Computed values

Crystal; Space group; System; Functional; Remark; Result
Zr2Ti3NbN6; Pm; neutral Ti vacancy (site 3 of 3), 24-atom cell, from the pure elements; PBEsol; -; defect formation energy 3.89 eV
In3AsS3; P1; Sn atom occupying an As lattice site, site fraction 1/4; r²SCAN; -; "unit-cell parameter a 4.024 Å; b-axis length 7.278 Å; lattice parameter c 7.304 Å; average distance from the dopant site to its 4 nearest neighbors 2.764 Å; volumetric strain based on volume per atom 2.706 %"
TiCu3; P63/mmc; Li substituting for Cu, 1 in 18; PBEsol; -; ΔE_sub 0.39 eV
Ga8Sn; I4/mmm; (101) surface, 8.0 Å film; HSE12; doubtful; average DOS within approximately ±0.2 eV of the Fermi level 0.195 states/eV per atom
(001) LaCoGe2 surface; Cmcm; 8.4 Å slab; r²SCAN; -; average DOS within approximately ±0.2 eV of the Fermi level 0.792 states/eV per atom
YScSe2; R3m; (11-20) surface, 9.6 Å film; r²SCAN+SOC; -; workfunction 3.15 eV
(10-10) Nb2CuZn3 surface; P6_3/mmc; 13.0 Å slab; HSE06; doubtful: it includes the strain energy of another functional's geometry; E_surf 1.83 J m-2
Ta4W3Ir; Pmmm; Ti atom occupying a Ta lattice site (next to 2 Ir and 6 W), site fraction 1/16; PBEsol; -; ΔE_sub -0.16 eV